optB88-vdW on rev-vdW-DF2 geometries run on clean monoclinic WO₃(001), ordered monolayer of the thiol C7H8S (R-SH → RS* + H*, R = benzyl, H* on a surface anion) (remark: not checked against measurements; a small difference, which magnifies errors; at one density or more, protons moved, so the layer isn't quite the equation's product) finished: differential reaction energy per molecule from 1.84 to 3.69 molecules/nm² (negative = favorable) = -1.8 eV